the gas-phase dissociative ionization e⁻ + Ta(NtBu)(NEt2)2 → Ta(NEt2)2 + NtBu⁺ (rearranged) + 2 e⁻ was studied in B2GP-PLYP-D3(BJ)//ωB97X-D3(BJ) (remark: not checked against measurements), where its thermodynamic energy threshold E_thr at 0 K equals 12.18 eV.

the gas-phase dissociative ionization e⁻ + AlH3(PH3) → AlH3 + PH3⁺ + 2 e⁻ was studied in CCSD(T)//ωB97X-D3(BJ) (remark: not checked against measurements), where its thermodynamic energy threshold E_thr at 0 K equals 10.36 eV.